First-principles data

Task: estimate the r2SCAN meta-GGA result for tetragonal lanthanum platinum copper germanide La2Pt3CuGe4 (#115).
Answer: mean Bader charge on lanthanum atoms 1.64 e, mean Bader charge on platinum atoms -1.22 e, mean Bader charge on copper atoms -0.10 e and mean Bader charge on germanium atoms 0.12 e

Task: estimate the r2SCAN meta-GGA result for tetragonal potassium barium tantalum oxide KBaTaO4 (#107).
Answer: mean Bader charge on potassium atoms 0.83 e, mean Bader charge on barium atoms 1.57 e, mean Bader charge on tantalum atoms 2.99 e and mean Bader charge on oxygen atoms -1.35 e

Q: What does r2SCAN meta-GGA give for tetragonal intermetallic RhInSn (#139)?
A: The mean Bader charge on rhodium atoms is -0.92 e, the mean Bader charge on indium atoms is 0.41 e and the mean Bader charge on tin atoms is 0.51 e.

Q: What does r2SCAN meta-GGA give for orthorhombic intermetallic MnRh4Ga3 (#47)?
A: The mean Bader charge on manganese atoms is 0.87 e, the mean Bader charge on rhodium atoms is -0.70 e and the mean Bader charge on gallium atoms is 0.64 e.

Q: What does r2SCAN meta-GGA give for orthorhombic intermetallic Ni3Cu (#44)?
A: The mean Bader charge on nickel atoms is -0.02 e and the mean Bader charge on copper atoms is 0.05 e.

Q: What does r2SCAN+U give for triclinic VZnCsP6O18 (#1)?
A: The mean Bader charge on cesium atoms is 0.94 e, the mean Bader charge on zinc atoms is 1.50 e, the mean Bader charge on vanadium atoms is 2.10 e, the mean Bader charge on phosphorus atoms is 3.88 e and the mean Bader charge on oxygen atoms is -1.55 e.

Task: estimate the r2SCAN+rVV10 result for beta-AgIO3.
Answer: mean Bader charge on silver atoms 0.70 e, mean Bader charge on iodine atoms 2.68 e and mean Bader charge on oxygen atoms -1.13 e

Q: What does r2SCAN meta-GGA give for tetragonal potassium gold oxide KAuO (#139)?
A: The mean Bader charge on potassium atoms is 0.83 e, the mean Bader charge on gold atoms is 0.22 e and the mean Bader charge on oxygen atoms is -1.05 e.

Q: What does r2SCAN meta-GGA give for orthorhombic intermetallic LaRh5 (#74)?
A: The mean Bader charge on lanthanum atoms is 1.62 e and the mean Bader charge on rhodium atoms is -0.32 e.

Q: What does r2SCAN+U give for Gd2FeSbO7 (Imma)?
A: The mean Bader charge on gadolinium atoms is 2.19 e, the mean Bader charge on iron atoms is 1.96 e, the mean Bader charge on antimony atoms is 3.07 e and the mean Bader charge on oxygen atoms is -1.34 e.

Task: estimate the r2SCAN+rVV10 result for orthorhombic barium silver telluride BaAg2Te2 (#62).
Answer: mean Bader charge on silver atoms 0.08 e, mean Bader charge on barium atoms 1.41 e and mean Bader charge on tellurium atoms -0.78 e

Task: estimate the r2SCAN meta-GGA result for trigonal intermetallic Ca2Pd3AuIn2 (#156).
Answer: mean Bader charge on calcium atoms 1.40 e, mean Bader charge on palladium atoms -0.83 e, mean Bader charge on gold atoms -1.03 e and mean Bader charge on indium atoms 0.36 e